DFT results

Formula & Space group & Theory & Remark & Result \\
\hline
LiMnF₄ & P2₁/c, no. 14 & r2SCAN+U & - & crystallographic density D_x 3.50 g/cm^3 \\
InTiTaN₄ & Ima2, no. 46 & r²SCAN & without LO-TO splitting & ω_max(Γ) 809 cm⁻¹ \\
SbF3 & P63 & r2SCAN+rVV10 & - & magnetic moment per atom 0.00 μB per atom \\
Sr3BiN & Pm-3m & HSE06 & - & formation enthalpy -0.94 eV/atom \\
Th₃O₅Br₂ & C2/m, no. 12 & r²SCAN & - & crystallographic density D_x 6.93 g/cm^3; cohesive energy per atom 6.85 eV/atom \\
La2Zn5Sn & Cmcm & r2SCAN+rVV10 & - & formation enthalpy -0.52 eV/atom \\
Lu₂WO₃F₆ & P3c1, no. 158 & r2SCAN, of the electrons alone, at long wavelengths & - & refr. index 1.572; birefringence magnitude 0.077 \\
LaZn5 & P6/mmm & r²SCAN & - & phonon-limited electrical resistivity at 300 K in the lowest-resistivity direction 22.21 μΩ cm; ρ_max/ρ_min over crystal directions 1.75; phonon contribution to the resistivity at 77 K (Ziman formula, r2SCAN meta-GGA) 6.13 μΩ cm; temperature coefficient of resistivity (TCR) due to electron-phonon scattering at 300 K, calculated with r2SCAN 0.347 % per K; electron transport lifetime τ_tr at 300 K (Drude model, r2SCAN) 8.5 fs; unscreened plasma frequency ω_p from the r²SCAN functional 4.32 eV \\